First-principles data

Formula; Symmetry; Case; Functional; Remark; Result
clean (100) facet of the cubic polymorph of TaN (distorted structure); -; "C atom (in C4F2; bonded to F and C, and to N of the surface) of reacted hexafluorobutadiene (split into C4F2 (on N and Ta) and 4 × F (on Ta)), coverage 0.65 per nm²"; RPBE ΔSCF on r²SCAN+rVV10 geometries; "its lab check passed, but had no case like this; the thin slab distorts; the surface is metastable, as it has a lower form; the slab is probably too thin, so it may be 0.4 eV off; other products may be lower"; core-level C 1s binding energy (from the Fermi level, calibrated to one measured line) 286.56 eV
O2 adsorbed on Ir(111) already carrying 1.9 CH2CHCH2 adsorbates per square nanometre; -; 1.03 nm² cell; rev-vdW-DF2; this method missed its lab check on clean surfaces; "adsorption energy (negative if bound) -1.75 eV; change in adsorption energy from the clean surface (positive if weaker) -0.16 eV"
clean Ni(111); -; ordered monolayer of the thiol C2H6S (R-SH → RS* + ½ H2, R = ethyl), 4.81 molecules per nm², 1 per cell; rev-vdW-DF2; "this kind of calculation missed its lab check; such changes were mostly too negative"; change in work function on coating -2.07 eV
Ge(100)-2×1 saturated with one SH and one H per dimer (SH groups aligned on one side of the row); -; band of the S-H stretch of SH bonded to Ge (4 modes per cell), 1.3 nm² cell; r²SCAN+rVV10; -; "harmonic wavenumber (intensity-weighted mean) 2587 cm-1; anharmonic wavenumber (Morse estimate) 2469 cm-1; harmonic wavenumber with D in place of H 1858 cm-1"
Si2ON2; Cmc2_1, No. 36; Pb atom occupying a Si lattice site (Pb_{Si}), in the growth that favours it most, with chemical potentials relative to the elements of 0 eV for Pb and -1.69 eV for Si; r²SCAN with HSE06 band edges + a polaron self-interaction correction; "not converged with the cell's size; not checked against measurements"; formation energy with Fermi level at valence band top (charge +1) 5.22 eV
LuGe2; Cmcm; -; r²SCAN with spin–orbit coupling; not checked against measurements; "Fermi surface area summed over both spins 23.4 Å⁻²; mean Fermi velocity 8.78 ×10⁵ m/s; density of states at the Fermi level 0.377 states/(eV atom)"
NH2/NH-terminated β-Si3N4(0001) (6.0 NH2/nm², 6.0 NH/nm²); -; etch step (*N)2(*NH)Si(OCH3) + HF(g) + H2O(g) → (*N)2(*NH)SiF + CH3OH(g) + H2O(g) (HF replacing OCH3, with H2O as the proton's relay), 1.50 nm² cell; r²SCAN+rVV10; -; "highest occupied level of the slab (before the step, relative to vacuum) -4.30 eV; lowest unoccupied level of the slab (before the step, relative to vacuum) -0.53 eV; change in the cell's outward dipole (at the transition state, from the surface before the step) -0.23 e Å"
single F-for-O substitution in amorphous-phase InGaZnO4; -; at an O site originally bonded to Ga at 1.84 Å, Zn at 1.96 Å, In at 2.19 Å, Fermi level at the conduction band minimum, against ½F2 and ½O2; HSE06 (relaxed in HSE06); "a learned potential made the glass; not checked against measurements; one site in one model"; "formation energy (charge +1) -0.96 eV; formation energy (charge -1) 1.52 eV"
amorphous In-Ga-Zn-O (In:Ga:Zn = 2:2:1); -; In atom (bonded to 5 O at 2.07 to 2.33 Å), defect-free, quenched sample 6; HSE06 on r²SCAN geometries; "such values missed their lab check, which had only other elements; a learned potential made the glass"; quadrupole coupling C_Q of ¹¹⁵In -76 MHz
RP-structured Sr2TiO4; -; (001) film at +1% biaxial strain, space group I4/mmm; GGA-PBEsol; not checked against measurements; "strain energy relative to the stress-free cell 15.6 meV per formula unit; mean in-plane stress (positive if tensile) 2.6 GPa"
amorphous In-Ga-Zn-O (In:Ga:Zn = 1:1:2); -; "O atom (neighbours Zn at 1.87 Å (which has 4 O), Zn at 1.92 Å (4 O), In at 2.12 Å (5 O); 3.22 Å from the defect) at an O vacancy (charge +2; the missing O was bonded to 1 In, 1 Ga and 2 Zn; nearest metals Zn at 2.4 Å, Zn at 2.4 Å, Ga at 2.6 Å, Zn at 3.3 Å and Ga at 3.4 Å)"; r²SCAN; "not checked against measurements; a learned potential made the glass; includes a lasting rearrangement of the glass; without the cell's charged background, about 0.2 eV higher per unit of positive charge; with the core hole its sign may differ"; "initial-state O 1s binding-energy shift (relative to its element's mean in the defect-free film) -0.70 eV; initial-state O 1s binding-energy shift (relative to the same atom without the defect) -1.15 eV"
the aqueous cleavage of the Si-N bond of Si(NH2)3-NHSiF3 (a cluster model of silicon nitride) by H3PO4; -; 3 further explicit waters, etchant at 1 mol/L, associative path; PBE0-D3(BJ)/SMD//B3LYP-D4; "this method missed its lab check; probably overstates the barrier, as another protonated group would leave first; ωB97M-V's Si-N barriers are far below those from measured etch rates"; "Gibbs energy barrier at 25 °C (largest rise from the reactants or any minimum reached first, even off the path) 116.7 kJ/mol; log10 of the Eyring rate per bond in s⁻¹ (25 °C, 1 mol/L of etchant) -7.7"
amorphous Al2O3 with 7.2×10¹⁴ OH/cm²; -; "reaction O-[C3H7Cl2Si]* + MoCl5 → O-MoCl4* + [C3H7Cl2Si]Cl at a full inhibitor layer of trichloro(propyl)silane (bound by Si(nPr)Cl3 + H* → SiC3H7Cl2* + HCl; 2.7 per nm²), 1.11 nm² cell"; HSE06-D3(BJ)//r²SCAN+rVV10; "not checked against measurements; one patch of a glass that a learned potential made; the slab has a lower form"; "transition-state energy (relative to the separated reactants) 0.58 eV; activation barrier (from the adsorbed state) 1.62 eV; reaction energy (from the separated reactants to the adsorbed products) -0.61 eV; reaction energy (from the separated reactants to the separated products) -0.36 eV"
an adlayer of PtCp on Si-terminated PtSi(011) (axes b < a < c); -; 1.58 nm² cell; rev-vdW-DF2; the surface itself rearranges; "work function (3.8 per nm²) 4.51 eV; mean Bader charge per adsorbate (3.8 per nm²) -0.89 e; work function (4.4 per nm²) 4.20 eV; mean Bader charge per adsorbate (4.4 per nm²) -0.66 e"
4H-SiC; P6_3mc, No. 186; Cu atom occupying a Si lattice site (Cu_{Si}), in its lowest form at each charge; HSE; not checked against measurements; "lowest principal value of the elastic dipole (positive if it expands the crystal) (charge 0) 5.0 eV; middle principal value of the elastic dipole (positive if it expands the crystal) (charge 0) 5.0 eV; highest principal value of the elastic dipole (positive if it expands the crystal) (charge 0) 5.1 eV"
(101) surface of α-cristobalite SiO2 with a single-silanol density of 4.9 nm⁻²; -; "N atom (in C6H17HfN2O2; bonded to 2 C and Hf; one of 2 alike) of the adsorbed product of the step O-Hf(NEtMe)3* + H2O2 → O-Hf(NEtMe)2(OOH)* + HNEtMe (earlier: Hf(NEtMe)4 binds at O-H and loses NEtMe as HNEtMe), coverage 0.61 per nm²"; r²SCAN on r²SCAN+rVV10 geometries; the product may have lower forms; "Bader charge of N (ground state) -1.29 e; Bader charge of N (with the core hole, counting its charge) -1.19 e; adsorbate's gain of Bader electrons with the core hole (which overstates the charge transfer) 0.12; range of the initial-state N 1s shifts over the like atoms (highest less lowest) 0.22 eV"
zinc blende AlAs; F-43m, No. 216; As antisite on the Al site (As_{Al}), in its lowest form at each charge; HSE; not checked against measurements; "change in formation energy at a hydrostatic volume change of -1.5% (charge 0) 62 meV; change in formation energy at a hydrostatic volume change of +1.5% (charge 0) -62 meV; change in formation energy at -2% biaxial strain in the (001) plane (charge 0) 70 meV; change in formation energy at +2% biaxial strain in the (001) plane (charge 0) -101 meV; change in formation energy at -1% strain under uniaxial stress along [110] (charge 0) 15 meV; change in formation energy at +1% strain under uniaxial stress along [110] (charge 0) -28 meV"
H-covered Si(001)-2×1, with one Ge atom just under the site; -; reaction H* + H* → H2(g) (recombinative desorption) at the two atoms of one dimer (Si-H and Si-H), 2.36 nm² cell; ωB97M-V//r²SCAN+rVV10 with a CCSD(T) cluster correction; r2SCAN+rVV10 missed its lab check on barriers; "activation barrier 2.93 eV; reverse barrier (from the adsorbed products) 0.72 eV"
reaction SiCl3I(a) → SiCl3(a) + I(a) on RhSi(011) in the MnP structure with Si termination (axes b < a < c); -; -; r²SCAN+rVV10//rev-vdW-DF2; not checked against measurements; reaction energy (each species adsorbed separately) -1.44 eV
TiN(111), with a full layer of O in the places of the next N, and H on one O in three; -; butanethiol adsorbed, 0.93 nm² cell, gas at 10 Pa; transition-state theory on optB88-vdW//r²SCAN+rVV10; not checked against measurements; log10 of the equilibrium fractional coverage by the intact molecule, ignoring reactions (250 °C) -5.0
MoO2(NH3)Cl* on the Mo/N-terminated β-Mo2N(001) surface; -; -; rev-vdW-DF2; "this method missed its lab check; some starts fell apart, so it may be short-lived"; formation energy (against Mo(s), HCl(g), NH3(g), H2O(g) and H2(g)) -4.87 eV
WOCl3; P4_2/mnm, No. 136; -; r²SCAN+rVV10//rev-vdW-DF2; "not checked against measurements; has imaginary modes"; formation energy (from solid W and O₂ gas and Cl₂ gas) -1.5 eV/atom
the reaction CH2N* → HCN* + H* on Co(0001); -; -; harmonic transition-state theory on rev-vdW-DF2; this method missed its lab check on barriers; "log10 of the forward rate constant in s⁻¹ (200 °C) 6.0; log10 of the forward rate constant in s⁻¹ (300 °C) 7.3; log10 of the forward rate constant in s⁻¹ (400 °C) 8.2; log10 of the backward rate constant in s⁻¹ (300 °C, per site at unit coverages) 4.3"
Zr substituting for Nb at a (11-20)-oriented 180° domain wall in R3c LiNbO3; -; the Y wall, charge -1, defect at (0.5, 0.5, 0.5) of the non-polar parent's rhombohedral cell, one defect per 82 Å² of wall; LDA on r²SCAN+rVV10 geometries; "not checked against measurements; uncorrected for its images' field, which can attract the wall"; "barrier for the wall to step through the defect (easier direction) 0.128 eV; barrier for the wall to step through the defect (harder direction) 0.130 eV; highest overall climb for the wall to pass the defect (easier direction) 0.220 eV; highest overall climb for the wall to pass the defect (harder direction) 0.224 eV"
amorphous SiO_x network with stoichiometry x = 1.5 (represented by Si44O66); -; over 5 cells of 110 atoms; PBE0-D3(BJ) on r²SCAN+rVV10 geometries; the glass is a bond-switching model; calculated median gap at Γ with tail states 4.58 eV
h-BN-like AlN with 25% Er substitution on the cation sublattice, layers constrained to be planar; -; stress-free, one quasi-random Al36Er12N48 cell; r²SCAN+rVV10; not checked against measurements; energy relative to the wurtzite phase 226.0 meV per formula unit
the gas-phase dissociation Si2Cl6 → SiCl3 + SiCl3; -; -; PBE0-D3(BJ)//ωB97X-D3(BJ); not checked against measurements; bond dissociation energy at 0 K 3.18 eV
gas-phase proton-transfer reaction SiH(CH3)3 + N2H4 → SiH(CH3)2(NHNH2) + CH4; -; -; transition-state theory with Eckart tunneling on PBE0-D3(BJ)//ωB97X-D3(BJ); the same calculation in ωB97M-V missed its lab check on rates; "log10 of the rate constant in cm³ molecule⁻¹ s⁻¹ (100 °C, high-pressure limit) -39.3; log10 of the rate constant in cm³ molecule⁻¹ s⁻¹ (200 °C, high-pressure limit) -34.0; log10 of the rate constant in cm³ molecule⁻¹ s⁻¹ (300 °C, high-pressure limit) -30.5; log10 of the rate constant in cm³ molecule⁻¹ s⁻¹ (400 °C, high-pressure limit) -28.0"
ion-pair production in the gas phase (e + SiCl2Br2 → SiCl2Br⁺ + Br⁻ + e); -; -; r²SCAN-D4//ωB97X-D3(BJ); not checked against measurements; thermochemical threshold energy at 0 K 8.31 eV
the gas-phase dissociation P(vinyl)3 → P(vinyl)2 + C2H3; -; -; CCSD(T)//ωB97X-D3(BJ); not checked against measurements; bond dissociation energy at 0 K 3.17 eV
m-ZrO2(-111) hydroxylated with 4.5 bridging OH nm⁻²; -; "tetrakis(dimethylamido)zirconium adsorbed on a full inhibitor layer of (dimethylamino)trimethylsilane (bound by SiMe3(NMe2) + H* → SiC3H9* + C2H7N; 3.0 per nm²), 1.33 nm² cell, gas at 10 Pa"; transition-state theory on optB88-vdW//r²SCAN+rVV10; "not checked against measurements; with estimated vibrations"; log10 of the equilibrium fractional coverage by the intact molecule, ignoring reactions (250 °C) -6.9
gaseous POBr; -; name: bromooxophosphorus; binary-encounter-Bethe (BEB) theory on Hartree-Fock orbitals with an ωB97M-V threshold; not checked against measurements; "total electron-impact ionization cross section at 12 eV 0.147 Å²; total electron-impact ionization cross section at 15 eV 1.11 Å²; total electron-impact ionization cross section at 20 eV 2.92 Å²; total electron-impact ionization cross section at 30 eV 5.44 Å²; total electron-impact ionization cross section at 50 eV 7.45 Å²; total electron-impact ionization cross section at 70 eV 7.85 Å²"